Computed values

Compound & Space group & Case & Theory & Remark & Result \\
\hline
cubic LiZrPdIn & F$\bar{4}$3m & - & HSE06 & - & calculated largest energy gap near the Fermi level 0.825 eV; calculated E$_{LUMO}$ − E$_{HOMO}$ 0.825 eV \\
o-hafnia & Pca2$_{1}$ & (110) slab, 7.2 Å film & HSE06 & - & average nearest-neighbour interatomic distance 2.016 Å; separation of the film's two opposite outermost atomic planes 5.763 Å; shortest nearest-neighbor distance 1.933 Å \\
Bi3Te2Se2 & C2/m & (001) surface, 14.8 Å film & PBEsol & - & work function 4.05 eV \\
monoclinic AgZnHgGaS$_{2}$Se$_{2}$ & Cm & - & PBEsol+D3 & doubtful: it includes the strain energy of another functional's geometry & E$_{f}$ -0.45 eV per atom \\
rhombohedral Cu$_{7}$Al & R$\bar{3}$m & - & PBEsol & - & volume per atom 11.8 Å3/atom \\
monoclinic PbMn$_{2}$I$_{6}$ & C2/m & - & PBEsol+DMFT & - & largest screened d-shell local moment in the paramagnetic phase 4.879 μB; maximum equal-time d-shell moment 4.891 μB \\
SiSbSe$_{3}$ & - & neutral antisite selenium on the silicon sublattice (Se$_\text{Si}$) in a sheet, 30-atom cell & PBEsol & doubtful & E$_{vac}$ − E$_{VBM}$ 5.31 eV \\
rhombohedral AsP$_{3}$ & R3 & antimony atom occupying an arsenic lattice site (Sb$_\text{As}$), 1 in 18 & LDA & - & calculated largest energy gap near the Fermi level 1.018 eV; calculated E$_{LUMO}$ − E$_{HOMO}$ 1.018 eV \\